Compound, Space group, System, observed, Method, Remark, Result
V5Ru6Zn, Cmmm, "(010) surface, 18.9 Å film", -, DFT-PBEsol, -, DOS near E_F (about ±0.2 eV) 0.928 states/eV per atom
Ca6MoO8, "Fm-3m, cubic", "neutral interstitial molybdenum, pure-element reservoirs, 30-atom supercell", -, DFT-PBEsol, -, E_form 3.14 eV
TiMoS2Te2, "P-6m2, hexagonal", "scandium at the molybdenum position, 1 out of 4", -, vdW-DF-cx, -, DOS near E_F (about ±0.4 eV) 0.683 states/eV per atom
Pt2Pd, "I4/mmm, tetragonal", -, -, DFT-r2SCAN, -, DOS near E_F (about ±0.2 eV) 1.816 states/eV per atom; Fermi velocity averaged over the Fermi surface 3.436 10⁵ m/s
Sc3IrGa2Al3, -, "slab model of the (10-10) surface, ~12 Å thick, indexed on the ordered crystal's axes, outermost Ga replaced by Si", -, DFT-PBEsol, -, mean distance to the closest neighbouring atom 2.613 Å; z_max − z_min of the atomic positions 10.14 Å; substituent–host nearest-neighbor distance in the film 2.537 Å
HfZrGe2, Pmc21, -, -, PET-OMAD-S (machine-learned potential), -, Voigt–Reuss–Hill shear modulus 65.48 GPa; Hill-averaged Young's modulus 167.1 GPa; polycrystalline Poisson's ratio ν (Hill average) 0.276; aggregate compressional wave velocity V_P 4.713 km/s; polycrystalline shear wave velocity 2.622 km/s; Debye temperature Θ_D from the average sound velocity 331.2 K
PdNi, "P3m1, trigonal", -, -, SevenNet-l3i5 (machine-learned potential), -, heat of formation 0.09 eV/atom
ordered TiIn0.8Al0.2, "P4/mmm, tetragonal", "(101) facet, d_slab = 8.7 Å", -, DFT-PBEsol, -, work function Φ 3.77 eV
ordered Na0.5Li0.5BeSb, "P4mm, tetragonal", -, -, PET-OMAD-S (machine-learned potential), -, "energy of mixing ΔE_mix (reference states: NaBeSb and LiBeSb, both in space group P4/nmm) 19.84 meV per atom"
ordered Cd0.5Hg0.125Zn0.375Se, "P3m1, trigonal", "antimony at the selenium position (site 4 of 8), 1 out of 24", -, DFT-r2SCAN, "doubtful: the moment doesn't fit the electron count, so bands are partly filled on this k-mesh", total spin moment per cell 0.556 μB; largest local spin magnetic moment μ_spin 0.140 μB
VFePtPd, "I-4m2, tetragonal", -, -, DFT-r2SCAN, doubtful, magnetic moment 0.30 μB/atom
Mn6Co5Pt, "Immm, orthorhombic", "(001) facet, d_slab = 6.1 Å", -, DFT-HSE06, -, theoretical band gap 0.00 eV
Ba3Pb5, "Cmcm, orthorhombic", "gallium at the lead position (11-fold site), 1 out of 20", -, DFT-HSE06, -, DOS near E_F (about ±0.4 eV) 0.423 states/eV per atom
NiGaSn2O6, R3, -, -, DFT-r2SCAN, -, ρ_calc 6.709 g/cc; mean distance to the closest neighbouring atom 2.039 Å; unit cell dimension a 5.320 Å; c lattice constant 13.99 Å; average distance d_avg from Sn to the 6 nearest atoms 2.141 Å
Sn3PtS7Se, "Cm, monoclinic", "antimony at the tin position (next to 6 S), 1 out of 6", -, DFT (LDA), doubtful, total spin moment per cell 0.317 μB; largest local spin magnetic moment μ_spin 0.044 μB
Ti2In5, -, "slab model of the (100) surface, around 10 angstroms thick, outermost indium swapped out for zinc", -, DFT-PBEsol, doubtful, DOS near E_F (about ±0.2 eV) 0.960 states/eV per atom
CoRh3Ni4Cu6, "Pm, monoclinic", -, -, DFT-PBEsol, -, "DOS near E_F (about ±0.4 eV) 1.024 states/eV per atom; near-E_F spin polarization -37.36 %; largest local spin magnetic moment μ_spin 1.544 μB; energy of mixing ΔE_mix (reference states: Co2Ni2Cu3 and Rh2Ni2Cu3, both in space group R-3m) 3.084 meV per atom"
scandium oxide bromide, "Pmmn, orthorhombic", "2D slab, 1L", -, HSE06+D3(BJ), -, electron effective mass 1.05 m₀
carborundum, "R3m, rhombohedral", "2D slab, 3 monolayers", SiC (phase not stated): electron affinity 4 eV, r2SCAN+rVV10, doubtful, E_vac − E_CBM 2.77 eV
NaRhS2, "P-3m1, trigonal", "(11-20) facet, d_slab = 3.6 Å", -, HSE12s, -, work function Φ 5.18 eV
Li2BeGe, F-43m, -, -, DFT-HSE06, -, theoretical band gap 0.64 eV
SrPd2Bi2, "P-1, triclinic", "antimony at the bismuth position (5-fold site), 1 out of 12", -, DFT-r2SCAN, -, substitutional energy -0.60 eV
TaW2Mo, "Imm2, orthorhombic", "(010) facet, d_slab = 6.7 Å", -, DFT-r2SCAN, -, E_surf 3.36 J/m2
Au3TaSe4, P-43m, -, -, PET-OMat-S (machine-learned potential), -, atomic volume 29.9 A^3/atom